{"formula": "Pt5InSi", "sg": "#123", "xc": "DFT (PBEsol)", "magnetization M [μ_B/atom]": 0.0}
{"formula": "Nb3MoO6", "sg": "#1", "xc": "r²SCAN+U", "magnetization M [μ_B/atom]": 0.0}
{"formula": "MnGaF5", "sg": "#15", "xc": "r²SCAN+U", "magnetization M [μ_B/atom]": 0.0}
{"formula": "RbOH", "sg": "#36", "xc": "r2SCAN meta-GGA", "magnetization M [μ_B/atom]": 0.0}
{"formula": "MgMnTe2", "sg": "#115", "xc": "r2SCAN meta-GGA", "magnetization M [μ_B/atom]": 0.0}
{"formula": "Sc3RuSi3", "sg": "#62", "xc": "r2SCAN meta-GGA", "magnetization M [μ_B/atom]": 0.0}
{"formula": "Hf4C3O", "sg": "Cmmm", "xc": "r2SCAN meta-GGA", "magnetization M [μ_B/atom]": 0.0}
{"formula": "Ca2CdP2", "sg": "#36", "xc": "r2SCAN meta-GGA", "magnetization M [μ_B/atom]": 0.0}
{"formula": "PbZnF6", "sg": "R-3", "xc": "r2SCAN meta-GGA", "magnetization M [μ_B/atom]": 0.0}
{"formula": "K2B12H12", "sg": "#202", "xc": "r2SCAN meta-GGA", "magnetization M [μ_B/atom]": 0.0}
{"formula": "MgV3O8", "sg": "P1", "xc": "r2SCAN meta-GGA", "magnetization M [μ_B/atom]": 0.1}
{"formula": "Ca2InSbN4", "sg": "#31", "xc": "r2SCAN meta-GGA", "magnetization M [μ_B/atom]": 0.0}
{"formula": "FeCo3Ni3", "sg": "#160", "xc": "r2SCAN meta-GGA", "magnetization M [μ_B/atom]": 1.5}
{"formula": "CaZn2N2", "sg": "#164", "xc": "r2SCAN meta-GGA", "magnetization M [μ_B/atom]": 0.0}
{"formula": "HfFeAl", "sg": "#63", "xc": "r2SCAN meta-GGA", "magnetization M [μ_B/atom]": 0.0}
{"formula": "α-Cu3V2O8", "sg": "P-1", "xc": "r²SCAN+U+rVV10", "magnetization M [μ_B/atom]": 0.0}